Relaxed structures from a DFT study of these cases, among others:
- the reaction HF(g) → HF(surface, split or whole) on diamond(100)-(2×1), with one H on each dimer atom, after adsorbing 1.0 HF per nm²
- the removal of one surface atom as CH2(g) on diamond(100)-(2×1), with one H on each dimer atom, after adsorbing 1.0 HF per nm²
- the removal of one surface atom as CH(g) on diamond(100)-(2×1), with one H on each dimer atom
- the reaction HF(g) → HF(surface, split or whole) on diamond(100)-(2×1), with one H on each dimer atom, after adsorbing 2.0 HF per nm²
- the removal of one surface atom as CH2(g) on diamond(100)-(2×1), with one H on each dimer atom, after adsorbing 2.0 HF per nm²
- the removal of one surface atom as CF2(g) on diamond(100)-(2×1), with one H on each dimer atom, after adsorbing 2.0 HF per nm²
- the reaction HF(g) → HF(surface, split or whole) on diamond(100)-(2×1), with one H on each dimer atom, after adsorbing 3.0 HF per nm²
- the removal of one surface atom as CH2(g) on diamond(100)-(2×1), with one H on each dimer atom, after adsorbing 3.0 HF per nm²

They can include metastable forms and reference structures, such as a clean host or a free molecule. Learned potentials proposed many of the starting structures, and made any amorphous part.

The surface at one coverage (C128FH33), relaxed in r2SCAN+rVV10 with the first 64 atoms held:
162
Lattice="10.0616 0 0 0 10.0616 0 0 0 28" pbc="T T F"
H 0 0.053 2.001
H 2.515 0.054 2
H 5.031 0.055 2
H 7.546 0.054 2
H 0 2.539 2.028
H 2.516 2.54 2.028
H 5.031 2.541 2.029
H 7.546 2.54 2.028
H 0 5.085 2
H 2.516 5.085 2
H 5.031 5.085 2.001
H 7.546 5.085 2
H 0 7.57 2.028
H 2.517 7.57 2.029
H 5.031 7.57 2.028
H 7.544 7.57 2.029
C 0 0.473 3.012
C 2.515 0.473 3.011
C 5.031 0.474 3.012
C 7.546 0.473 3.011
C 0 2.096 3.029
C 2.515 2.097 3.029
C 5.031 2.097 3.03
C 7.546 2.097 3.029
C 0 5.504 3.012
C 2.515 5.504 3.012
C 5.031 5.504 3.012
C 7.546 5.504 3.012
C 0 7.127 3.03
C 2.516 7.127 3.03
C 5.031 7.127 3.029
C 7.546 7.127 3.03
C 1.258 0.11 3.818
C 3.773 0.11 3.818
C 6.288 0.11 3.818
C 8.804 0.11 3.818
C 1.258 2.446 3.843
C 3.773 2.446 3.844
C 6.289 2.446 3.844
C 8.804 2.446 3.843
C 1.258 5.141 3.818
C 3.773 5.141 3.819
C 6.288 5.141 3.819
C 8.804 5.141 3.818
C 1.258 7.477 3.843
C 3.774 7.477 3.843
C 6.288 7.477 3.843
C 8.804 7.477 3.843
C 1.258 3.808 4.638
C 3.773 3.808 4.638
C 6.289 3.808 4.638
C 8.804 3.808 4.638
C 1.258 8.839 4.638
C 3.773 8.839 4.638
C 6.288 8.839 4.638
C 8.804 8.839 4.638
C 1.258 1.258 4.823
C 3.773 1.258 4.823
C 6.288 1.258 4.823
C 8.804 1.258 4.823
C 1.258 6.289 4.823
C 3.773 6.289 4.824
C 6.288 6.289 4.824
C 8.804 6.289 4.823
C 2.515 3.808 5.558
C 5.036 3.807 5.556
C 7.546 3.809 5.562
C 10.057 3.807 5.556
C 0.005 8.836 5.57
C 2.516 8.838 5.569
C 5.026 8.837 5.57
C 7.546 8.839 5.564
C 2.515 1.261 5.67
C 5.035 1.262 5.668
C 7.546 1.26 5.675
C 10.057 1.262 5.669
C 0.004 6.294 5.681
C 2.516 6.293 5.68
C 5.027 6.293 5.681
C 7.546 6.292 5.676
C 2.515 2.555 6.449
C 5.035 2.555 6.449
C 10.057 2.555 6.449
C 7.546 2.555 6.455
C 0.016 7.585 6.485
C 2.515 7.585 6.481
C 5.015 7.584 6.482
C 7.546 7.587 6.46
C 2.515 0.011 6.561
C 5.037 0.013 6.558
C 7.546 0.008 6.569
C 10.056 0.012 6.559
C 2.515 5.034 6.558
C 5.037 5.031 6.556
C 7.547 5.039 6.569
C 10.056 5.032 6.557
C 1.252 2.557 7.295
C 3.779 2.557 7.295
C 6.29 2.558 7.305
C 8.803 2.557 7.305
C 6.284 7.586 7.315
C 8.807 7.588 7.316
C 1.3 7.586 7.371
C 3.732 7.584 7.369
C 1.237 0.019 7.471
C 3.795 0.022 7.469
C 6.289 0.011 7.492
C 8.803 0.009 7.493
C 1.236 5.025 7.468
C 3.794 5.023 7.467
C 6.291 5.037 7.491
C 8.803 5.038 7.492
C 1.25 1.373 8.272
C 3.781 1.375 8.272
C 6.289 1.372 8.287
C 8.803 1.37 8.287
C 1.25 3.702 8.294
C 3.781 3.702 8.293
C 6.29 3.706 8.309
C 8.803 3.706 8.31
C 1.26 6.349 8.31
C 3.771 6.346 8.309
C 6.289 6.396 8.294
C 8.805 6.399 8.294
C 6.29 8.74 8.317
C 8.803 8.737 8.319
C 1.262 8.786 8.335
C 3.769 8.79 8.333
C 0 1.721 9.096
C 2.516 1.747 9.071
C 5.031 1.723 9.098
C 7.546 1.72 9.101
C 0 3.343 9.112
C 2.516 3.322 9.085
C 5.031 3.343 9.111
C 7.546 3.343 9.117
C 0.002 6.743 9.113
C 5.029 6.74 9.108
C 7.546 6.748 9.107
C 0.002 8.381 9.131
C 5.029 8.367 9.105
C 7.546 8.372 9.129
C 2.515 6.216 9.174
C 2.517 8.92 9.204
H 2.515 5.235 9.609
H 2.517 9.903 9.633
H 2.517 6.84 10.047
H 0.006 1.278 10.098
H 5.025 1.276 10.095
H 7.543 1.278 10.103
H 2.519 1.396 10.104
H 2.516 3.661 10.122
H 0.007 3.765 10.123
H 5.024 3.767 10.121
H 7.546 3.763 10.128
H 7.545 6.309 10.11
H 10.041 6.313 10.12
H 5.05 6.354 10.132
H 2.519 8.307 10.085
H 7.544 8.788 10.138
H 10.042 8.789 10.146
F 5.049 8.876 10.411

The surface at one coverage (C128F2H34), relaxed in r2SCAN+rVV10 with the first 64 atoms held:
164
Lattice="10.0616 0 0 0 10.0616 0 0 0 28" pbc="T T F"
H 0 0.053 2.001
H 2.515 0.054 2
H 5.031 0.055 2
H 7.546 0.054 2
H 0 2.539 2.028
H 2.516 2.54 2.028
H 5.031 2.541 2.029
H 7.546 2.54 2.028
H 0 5.085 2
H 2.516 5.085 2
H 5.031 5.085 2.001
H 7.546 5.085 2
H 0 7.57 2.028
H 2.517 7.57 2.029
H 5.031 7.57 2.028
H 7.544 7.57 2.029
C 0 0.473 3.012
C 2.515 0.473 3.011
C 5.031 0.474 3.012
C 7.546 0.473 3.011
C 0 2.096 3.029
C 2.515 2.097 3.029
C 5.031 2.097 3.03
C 7.546 2.097 3.029
C 0 5.504 3.012
C 2.515 5.504 3.012
C 5.031 5.504 3.012
C 7.546 5.504 3.012
C 0 7.127 3.03
C 2.516 7.127 3.03
C 5.031 7.127 3.029
C 7.546 7.127 3.03
C 1.258 0.11 3.818
C 3.773 0.11 3.818
C 6.288 0.11 3.818
C 8.804 0.11 3.818
C 1.258 2.446 3.843
C 3.773 2.446 3.844
C 6.289 2.446 3.844
C 8.804 2.446 3.843
C 1.258 5.141 3.818
C 3.773 5.141 3.819
C 6.288 5.141 3.819
C 8.804 5.141 3.818
C 1.258 7.477 3.843
C 3.774 7.477 3.843
C 6.288 7.477 3.843
C 8.804 7.477 3.843
C 1.258 3.808 4.638
C 3.773 3.808 4.638
C 6.289 3.808 4.638
C 8.804 3.808 4.638
C 1.258 8.839 4.638
C 3.773 8.839 4.638
C 6.288 8.839 4.638
C 8.804 8.839 4.638
C 1.258 1.258 4.823
C 3.773 1.258 4.823
C 6.288 1.258 4.823
C 8.804 1.258 4.823
C 1.258 6.289 4.823
C 3.773 6.289 4.824
C 6.288 6.289 4.824
C 8.804 6.289 4.823
C 2.515 3.808 5.558
C 5.036 3.807 5.556
C 7.546 3.809 5.562
C 10.057 3.807 5.556
C 0.005 8.836 5.57
C 2.516 8.838 5.569
C 5.026 8.837 5.57
C 7.546 8.839 5.564
C 2.515 1.261 5.67
C 5.035 1.262 5.668
C 7.546 1.261 5.674
C 10.057 1.262 5.669
C 0.004 6.294 5.681
C 2.516 6.293 5.68
C 5.027 6.293 5.68
C 7.546 6.292 5.676
C 2.515 2.555 6.449
C 5.035 2.555 6.449
C 10.057 2.555 6.449
C 7.546 2.555 6.455
C 0.016 7.585 6.484
C 2.515 7.585 6.481
C 5.015 7.584 6.482
C 7.547 7.587 6.46
C 2.515 0.011 6.56
C 5.036 0.013 6.558
C 7.546 0.008 6.569
C 10.056 0.013 6.558
C 2.515 5.034 6.559
C 5.037 5.031 6.556
C 7.547 5.039 6.569
C 10.056 5.032 6.556
C 1.252 2.557 7.295
C 3.778 2.558 7.295
C 6.29 2.558 7.305
C 8.803 2.558 7.305
C 6.285 7.585 7.314
C 8.808 7.588 7.317
C 1.3 7.586 7.371
C 3.732 7.583 7.369
C 1.237 0.02 7.47
C 3.794 0.023 7.47
C 6.289 0.012 7.492
C 8.802 0.009 7.493
C 1.236 5.025 7.468
C 3.794 5.023 7.467
C 6.29 5.036 7.491
C 8.803 5.038 7.492
C 1.25 1.374 8.272
C 3.781 1.376 8.273
C 6.289 1.373 8.287
C 8.803 1.371 8.287
C 1.25 3.702 8.294
C 3.781 3.702 8.294
C 6.29 3.706 8.309
C 8.803 3.706 8.31
C 1.26 6.35 8.31
C 3.768 6.345 8.31
C 6.29 6.396 8.293
C 8.806 6.4 8.294
C 6.292 8.741 8.317
C 8.804 8.737 8.319
C 1.261 8.787 8.334
C 3.767 8.791 8.333
C 0 1.721 9.096
C 2.515 1.747 9.071
C 5.031 1.725 9.098
C 7.546 1.721 9.101
C 0 3.343 9.113
C 2.515 3.322 9.086
C 5.03 3.344 9.112
C 7.546 3.343 9.118
C 0.002 6.743 9.114
C 5.029 6.738 9.108
C 7.547 6.747 9.107
C 0.002 8.381 9.132
C 5.029 8.361 9.09
C 7.547 8.37 9.129
C 2.514 6.216 9.176
C 2.514 8.917 9.205
H 2.514 5.234 9.607
H 2.513 9.898 9.639
H 0.006 1.279 10.098
H 5.025 1.283 10.097
H 7.544 1.28 10.103
H 2.517 1.395 10.103
H 2.516 3.662 10.123
H 0.008 3.765 10.123
H 5.023 3.767 10.122
H 7.546 3.763 10.129
H 5.049 6.349 10.13
H 7.546 6.308 10.109
H 10.045 6.315 10.121
H 2.517 6.827 10.058
H 2.503 8.295 10.079
H 7.549 8.787 10.138
H 10.047 8.786 10.148
F 5.063 8.891 10.42
H 4.182 8.086 11.586
F 3.626 7.577 12.143

The surface at one coverage (C128F3H35), relaxed in r2SCAN+rVV10 with the first 64 atoms held:
166
Lattice="10.0616 0 0 0 10.0616 0 0 0 28" pbc="T T F"
H 0 0.053 2.001
H 2.515 0.054 2
H 5.031 0.055 2
H 7.546 0.054 2
H 0 2.539 2.028
H 2.516 2.54 2.028
H 5.031 2.541 2.029
H 7.546 2.54 2.028
H 0 5.085 2
H 2.516 5.085 2
H 5.031 5.085 2.001
H 7.546 5.085 2
H 0 7.57 2.028
H 2.517 7.57 2.029
H 5.031 7.57 2.028
H 7.544 7.57 2.029
C 0 0.473 3.012
C 2.515 0.473 3.011
C 5.031 0.474 3.012
C 7.546 0.473 3.011
C 0 2.096 3.029
C 2.515 2.097 3.029
C 5.031 2.097 3.03
C 7.546 2.097 3.029
C 0 5.504 3.012
C 2.515 5.504 3.012
C 5.031 5.504 3.012
C 7.546 5.504 3.012
C 0 7.127 3.03
C 2.516 7.127 3.03
C 5.031 7.127 3.029
C 7.546 7.127 3.03
C 1.258 0.11 3.818
C 3.773 0.11 3.818
C 6.288 0.11 3.818
C 8.804 0.11 3.818
C 1.258 2.446 3.843
C 3.773 2.446 3.844
C 6.289 2.446 3.844
C 8.804 2.446 3.843
C 1.258 5.141 3.818
C 3.773 5.141 3.819
C 6.288 5.141 3.819
C 8.804 5.141 3.818
C 1.258 7.477 3.843
C 3.774 7.477 3.843
C 6.288 7.477 3.843
C 8.804 7.477 3.843
C 1.258 3.808 4.638
C 3.773 3.808 4.638
C 6.289 3.808 4.638
C 8.804 3.808 4.638
C 1.258 8.839 4.638
C 3.773 8.839 4.638
C 6.288 8.839 4.638
C 8.804 8.839 4.638
C 1.258 1.258 4.823
C 3.773 1.258 4.823
C 6.288 1.258 4.823
C 8.804 1.258 4.823
C 1.258 6.289 4.823
C 3.773 6.289 4.824
C 6.288 6.289 4.824
C 8.804 6.289 4.823
C 2.515 3.808 5.564
C 5.035 3.806 5.571
C 7.546 3.807 5.57
C 10.057 3.806 5.57
C 0.005 8.838 5.556
C 2.516 8.839 5.562
C 5.026 8.838 5.557
C 7.546 8.838 5.558
C 2.515 1.261 5.676
C 5.035 1.263 5.681
C 7.547 1.262 5.68
C 10.058 1.262 5.68
C 0.004 6.293 5.668
C 2.515 6.292 5.675
C 5.027 6.292 5.669
C 7.546 6.292 5.67
C 0.004 7.586 6.449
C 5.026 7.586 6.449
C 7.546 7.586 6.449
C 2.517 2.556 6.459
C 5.047 2.554 6.484
C 7.545 2.554 6.48
C 10.046 2.553 6.481
C 2.516 7.586 6.455
C 0.006 0 6.556
C 2.516 0.008 6.568
C 5.025 0.001 6.556
C 7.546 0.003 6.558
C 0.005 5.044 6.558
C 2.516 5.039 6.57
C 5.025 5.043 6.559
C 7.546 5.042 6.561
C 1.254 2.554 7.313
C 3.777 2.557 7.316
C 1.259 7.589 7.305
C 3.772 7.589 7.305
C 6.283 7.588 7.296
C 8.809 7.589 7.295
C 6.331 2.555 7.371
C 8.763 2.551 7.368
C 1.26 0.004 7.49
C 3.772 0.007 7.492
C 1.258 5.044 7.492
C 3.771 5.04 7.494
C 6.267 5.051 7.471
C 8.825 5.055 7.47
C 6.267 10.055 7.468
C 8.825 10.053 7.466
C 6.291 1.318 8.309
C 8.799 1.313 8.309
C 1.26 1.364 8.29
C 3.775 1.368 8.293
C 1.261 3.71 8.318
C 3.773 3.706 8.318
C 6.291 3.755 8.334
C 8.798 3.76 8.334
C 1.258 6.405 8.288
C 3.772 6.402 8.287
C 6.281 6.406 8.273
C 8.812 6.408 8.274
C 1.259 8.736 8.31
C 3.772 8.737 8.31
C 6.281 8.733 8.295
C 8.812 8.733 8.294
C -0.001 1.704 9.104
C 2.516 1.715 9.107
C 5.033 1.711 9.114
C 2.516 3.338 9.13
C 5.032 3.349 9.132
C 10.06 3.325 9.084
C 0 6.758 9.098
C 2.515 6.753 9.102
C 5.031 6.753 9.097
C 7.546 6.78 9.072
C 0 8.377 9.114
C 2.515 8.375 9.118
C 5.031 8.375 9.113
C 7.547 8.356 9.088
C 7.544 1.182 9.174
C 7.544 3.889 9.206
H 7.547 0.204 9.613
H 7.544 4.872 9.635
H 0.025 1.302 10.121
H 2.514 1.274 10.108
H 5.013 1.281 10.12
H 7.543 1.799 10.053
H 7.532 3.268 10.082
H 2.52 3.755 10.138
H 5.012 3.757 10.147
H 2.513 6.313 10.104
H 5.037 6.312 10.099
H 10.056 6.318 10.098
H 7.549 6.429 10.105
H 7.554 8.697 10.124
H 2.513 8.794 10.129
H 5.04 8.796 10.123
H 10.048 8.8 10.121
F 0.031 3.855 10.43
H 9.34 3.085 11.552
F 8.887 0.04 11.948
H 8.856 0.965 12.109
F 8.855 2.612 12.222

The surface at one coverage (C128F4H36), relaxed in r2SCAN+rVV10 with the first 64 atoms held:
168
Lattice="10.0616 0 0 0 10.0616 0 0 0 28" pbc="T T F"
H 0 0.053 2.001
H 2.515 0.054 2
H 5.031 0.055 2
H 7.546 0.054 2
H 0 2.539 2.028
H 2.516 2.54 2.028
H 5.031 2.541 2.029
H 7.546 2.54 2.028
H 0 5.085 2
H 2.516 5.085 2
H 5.031 5.085 2.001
H 7.546 5.085 2
H 0 7.57 2.028
H 2.517 7.57 2.029
H 5.031 7.57 2.028
H 7.544 7.57 2.029
C 0 0.473 3.012
C 2.515 0.473 3.011
C 5.031 0.474 3.012
C 7.546 0.473 3.011
C 0 2.096 3.029
C 2.515 2.097 3.029
C 5.031 2.097 3.03
C 7.546 2.097 3.029
C 0 5.504 3.012
C 2.515 5.504 3.012
C 5.031 5.504 3.012
C 7.546 5.504 3.012
C 0 7.127 3.03
C 2.516 7.127 3.03
C 5.031 7.127 3.029
C 7.546 7.127 3.03
C 1.258 0.11 3.818
C 3.773 0.11 3.818
C 6.288 0.11 3.818
C 8.804 0.11 3.818
C 1.258 2.446 3.843
C 3.773 2.446 3.844
C 6.289 2.446 3.844
C 8.804 2.446 3.843
C 1.258 5.141 3.818
C 3.773 5.141 3.819
C 6.288 5.141 3.819
C 8.804 5.141 3.818
C 1.258 7.477 3.843
C 3.774 7.477 3.843
C 6.288 7.477 3.843
C 8.804 7.477 3.843
C 1.258 3.808 4.638
C 3.773 3.808 4.638
C 6.289 3.808 4.638
C 8.804 3.808 4.638
C 1.258 8.839 4.638
C 3.773 8.839 4.638
C 6.288 8.839 4.638
C 8.804 8.839 4.638
C 1.258 1.258 4.823
C 3.773 1.258 4.823
C 6.288 1.258 4.823
C 8.804 1.258 4.823
C 1.258 6.289 4.823
C 3.773 6.289 4.824
C 6.288 6.289 4.824
C 8.804 6.289 4.823
C 0.005 3.807 5.557
C 2.515 3.808 5.562
C 5.026 3.807 5.557
C 7.546 3.808 5.559
C 2.516 8.84 5.563
C 5.035 8.837 5.57
C 7.546 8.838 5.57
C 10.057 8.837 5.57
C 0.004 1.262 5.668
C 2.515 1.261 5.674
C 5.027 1.262 5.668
C 7.546 1.261 5.67
C 2.515 6.292 5.675
C 5.035 6.293 5.682
C 7.546 6.293 5.68
C 10.058 6.294 5.681
C 0.004 2.555 6.449
C 5.027 2.555 6.449
C 7.546 2.555 6.45
C 2.515 2.555 6.455
C 2.516 7.587 6.457
C 5.048 7.584 6.485
C 7.546 7.584 6.481
C 10.045 7.584 6.484
C 0.005 0.013 6.558
C 2.515 0.009 6.568
C 5.026 0.013 6.558
C 7.546 0.011 6.561
C 0.005 5.031 6.557
C 2.515 5.038 6.569
C 5.025 5.031 6.558
C 7.546 5.034 6.56
C 1.259 2.557 7.305
C 3.772 2.557 7.305
C 6.283 2.557 7.296
C 8.81 2.557 7.296
C 1.255 7.593 7.313
C 3.776 7.593 7.314
C 6.331 7.587 7.372
C 8.761 7.587 7.371
C 1.258 0.012 7.49
C 3.773 0.012 7.491
C 6.268 0.021 7.47
C 8.825 0.021 7.47
C 1.259 5.033 7.492
C 3.771 5.033 7.492
C 6.267 5.025 7.47
C 8.826 5.025 7.469
C 1.257 1.371 8.286
C 3.773 1.37 8.286
C 6.282 1.374 8.272
C 8.811 1.375 8.272
C 1.259 3.702 8.312
C 3.772 3.702 8.312
C 6.281 3.701 8.296
C 8.812 3.701 8.296
C 1.252 6.395 8.293
C 3.778 6.395 8.294
C 6.291 6.351 8.311
C 8.801 6.352 8.309
C 1.254 8.744 8.315
C 3.777 8.744 8.316
C 6.293 8.788 8.335
C 8.8 8.789 8.335
C -0.001 1.719 9.099
C 2.515 1.718 9.1
C 5.032 1.72 9.097
C 7.547 1.745 9.074
C 0 3.341 9.115
C 2.515 3.338 9.12
C 5.032 3.342 9.114
C 7.546 3.32 9.088
C 5.034 6.749 9.12
C 10.058 6.75 9.117
C 2.515 6.777 9.056
C 2.515 8.383 9.114
C 5.033 8.386 9.131
C 10.059 8.388 9.13
C 7.547 6.218 9.177
C 7.546 8.922 9.201
H 7.548 5.235 9.608
H 7.549 9.901 9.638
H 2.514 1.278 10.102
H 5.041 1.278 10.098
H 10.048 1.277 10.099
H 7.553 1.391 10.104
H 7.548 3.658 10.125
H 2.515 3.753 10.13
H 5.037 3.763 10.125
H 10.055 3.76 10.126
H 0.001 6.312 10.118
H 5.018 6.32 10.124
H 7.551 6.838 10.053
H 7.548 8.305 10.08
H 0.019 8.807 10.139
H 2.516 8.763 10.141
H 5.011 8.796 10.145
F 2.523 6.205 10.391
H 1.802 6.905 11.529
F 8.688 0.229 11.953
H 8.758 9.369 12.127
F 1.382 7.337 12.274
H 9.917 7.562 12.29
F 8.984 7.756 12.296

The surface at one coverage (C128F6H38), relaxed in r2SCAN+rVV10 with the first 64 atoms held:
172
Lattice="10.0616 0 0 0 10.0616 0 0 0 28" pbc="T T F"
H 0 0.053 2.001
H 2.515 0.054 2
H 5.031 0.055 2
H 7.546 0.054 2
H 0 2.539 2.028
H 2.516 2.54 2.028
H 5.031 2.541 2.029
H 7.546 2.54 2.028
H 0 5.085 2
H 2.516 5.085 2
H 5.031 5.085 2.001
H 7.546 5.085 2
H 0 7.57 2.028
H 2.517 7.57 2.029
H 5.031 7.57 2.028
H 7.544 7.57 2.029
C 0 0.473 3.012
C 2.515 0.473 3.011
C 5.031 0.474 3.012
C 7.546 0.473 3.011
C 0 2.096 3.029
C 2.515 2.097 3.029
C 5.031 2.097 3.03
C 7.546 2.097 3.029
C 0 5.504 3.012
C 2.515 5.504 3.012
C 5.031 5.504 3.012
C 7.546 5.504 3.012
C 0 7.127 3.03
C 2.516 7.127 3.03
C 5.031 7.127 3.029
C 7.546 7.127 3.03
C 1.258 0.11 3.818
C 3.773 0.11 3.818
C 6.288 0.11 3.818
C 8.804 0.11 3.818
C 1.258 2.446 3.843
C 3.773 2.446 3.844
C 6.289 2.446 3.844
C 8.804 2.446 3.843
C 1.258 5.141 3.818
C 3.773 5.141 3.819
C 6.288 5.141 3.819
C 8.804 5.141 3.818
C 1.258 7.477 3.843
C 3.774 7.477 3.843
C 6.288 7.477 3.843
C 8.804 7.477 3.843
C 1.258 3.808 4.638
C 3.773 3.808 4.638
C 6.289 3.808 4.638
C 8.804 3.808 4.638
C 1.258 8.839 4.638
C 3.773 8.839 4.638
C 6.288 8.839 4.638
C 8.804 8.839 4.638
C 1.258 1.258 4.823
C 3.773 1.258 4.823
C 6.288 1.258 4.823
C 8.804 1.258 4.823
C 1.258 6.289 4.823
C 3.773 6.289 4.824
C 6.288 6.289 4.824
C 8.804 6.289 4.823
C 2.516 8.838 5.548
C 0 3.805 5.57
C 2.515 3.803 5.576
C 5.031 3.805 5.571
C 7.546 3.803 5.578
C 0 8.839 5.557
C 5.031 8.839 5.557
C 7.546 8.837 5.55
C 0 1.262 5.68
C 2.515 1.267 5.686
C 5.031 1.262 5.68
C 7.546 1.267 5.688
C 0 6.29 5.67
C 2.515 6.293 5.662
C 5.031 6.29 5.67
C 7.546 6.293 5.663
C 2.516 7.587 6.438
C 5.032 7.585 6.447
C 7.546 7.586 6.441
C 10.06 7.585 6.447
C -0.001 2.552 6.484
C 2.515 2.554 6.511
C 5.031 2.552 6.484
C 7.546 2.553 6.514
C 2.515 5.047 6.547
C 7.546 5.048 6.549
C 2.516 10.056 6.543
C 7.546 10.057 6.546
C 5.032 0.003 6.558
C 10.061 0.003 6.558
C -0.001 5.039 6.561
C 5.032 5.039 6.562
C 1.263 7.592 7.289
C 3.769 7.591 7.289
C 6.293 7.588 7.293
C 8.799 7.588 7.292
C 1.219 2.557 7.377
C 3.812 2.557 7.377
C 6.248 2.555 7.38
C 8.844 2.555 7.38
C 1.278 5.046 7.468
C 3.753 5.046 7.468
C 6.308 5.05 7.47
C 8.784 5.05 7.47
C 1.277 10.055 7.462
C 3.754 10.055 7.463
C 6.308 10.056 7.467
C 8.784 10.056 7.466
C 1.253 1.314 8.31
C 3.778 1.314 8.31
C 6.285 1.319 8.315
C 8.807 1.319 8.315
C 1.255 3.756 8.343
C 3.777 3.756 8.342
C 6.285 3.756 8.341
C 8.805 3.756 8.341
C 1.26 6.399 8.267
C 3.772 6.4 8.267
C 6.294 6.405 8.268
C 8.797 6.405 8.268
C 1.262 8.737 8.289
C 3.77 8.736 8.289
C 6.296 8.733 8.292
C 8.796 8.733 8.291
C 2.517 6.779 9.034
C 2.516 1.713 9.096
C 7.546 1.705 9.125
C 2.516 3.353 9.139
C 7.545 3.358 9.143
C -0.001 6.782 9.072
C 5.032 6.78 9.076
C 7.546 6.753 9.091
C 0 8.356 9.084
C 2.516 8.378 9.097
C 5.031 8.354 9.086
C 7.546 8.373 9.107
C 0.001 1.185 9.181
C 5.03 1.187 9.181
C 5.031 3.893 9.205
C 10.06 3.891 9.206
H 0 0.208 9.622
H 5.031 0.21 9.624
H 5.034 4.87 9.644
H 10.057 4.87 9.643
H 7.546 1.287 10.137
H 0.006 1.807 10.054
H 5.026 1.813 10.051
H 5.032 3.285 10.09
H 10.059 3.275 10.086
H 7.542 6.305 10.087
H 5.041 6.423 10.103
H 10.05 6.424 10.1
H -0.001 8.699 10.12
H 5.028 8.696 10.122
H 2.519 8.775 10.116
H 7.548 8.795 10.117
H 2.519 3.701 10.174
H 7.545 3.755 10.162
F 2.515 1.178 10.388
F 2.526 6.188 10.363
H 2.097 6.994 11.547
F 5.935 5.212 11.993
H 6.861 5.202 12.16
F 8.491 5.239 12.258
F 1.778 7.505 12.297
H 8.833 6.124 12.388
H 0.302 7.538 12.438
F 9.4 7.529 12.485
